| Crystal | Space group | System | Theory | Remark | Energy relative to the Pmn21 order [meV/atom] |
|---|---|---|---|---|---|
| Li2SOH2 | P1 | P1 order with 58% unlike pairs | AM05 | doubtful: it includes the strain energy of another functional's geometry | 20.63 |
| Pb₃SnS₄ | Pmma | - | r²SCAN | doubtful: the cells may differ in a second way, such as a distortion that only some of them made, so their differences needn't come from the stated change | 7.377 |
| ordered CdS₀.₇₅Se₀.₂₅ | Pm | - | PBEsol+D3(BJ) | doubtful: it includes the strain energy of another functional's geometry | 2.407 |